According to r2SCAN, a (10-11)-oriented surface of In3CuS4 [R3m] (remark: perhaps lowered by a distortion) has a surface energy of 0.33 J/m².
According to r2SCAN, a (11-20)-oriented surface of Hf5Si3B [P63/mcm] has a surface energy of 2.16 J/m².
According to r2SCAN, the (312) surface of Mg3W2Mo3N10 [Cmcm] has a surface energy of 1.64 J/m².
According to r2SCAN, a (2 1 1)-oriented surface of Tc2VTa [Fm-3m] has a surface energy of 3.33 J/m².
According to r2SCAN+rVV10, a (10-17)-oriented surface of ordered Sb2Te0.5Se2.5 [R3m] has a surface energy of 0.38 J/m².
According to r2SCAN+rVV10, the (101) surface of YGe3 [Cmcm] has a surface energy of 1.17 J/m².
According to r2SCAN, a (1 1 6)-oriented surface of Al3Co2Mn5V2 [I4mm] has a surface energy of 2.17 J/m².
According to r2SCAN, the (010) surface of HfTiO4 [P2/c] has a surface energy of 1.36 J/m².
At the r2SCAN level, a (1 1 1)-oriented surface of AuCuTl2Ge2Te6 [C2/c] shows a surface energy of 0.22 J/m².
At the r2SCAN+rVV10 level, a (01-11)-oriented surface of Bi2Au [P-3m1] shows a surface energy of 0.50 J/m².
According to r2SCAN+rVV10, a (0 0 1)-oriented surface of silver indium sulfide (AgInS2) [P-4m2] (remark: may be polar) has a surface energy of 1.23 J/m².
At the r2SCAN level, a (0 1 0)-oriented surface of TiHfZn2N4 [Pc] shows a surface energy of 1.46 J/m².
According to r2SCAN+rVV10, a (0 1 2)-oriented surface of ordered FeSe1.5S0.5 [Pmn21] (no spin) (remark: may be polar) has a surface energy of 1.35 J/m².
According to r2SCAN, a (1 1 0)-oriented surface of AlGa4Ir3 [P-4n2] has a surface energy of 1.85 J/m².
According to r2SCAN, the (100) surface of GaAl4N5 [I-4m2] has a surface energy of 2.42 J/m².
According to r2SCAN+rVV10, a (0 1 1)-oriented surface of PdNa2Se2 [Cmc21] (remark: may be polar) has a surface energy of 0.57 J/m².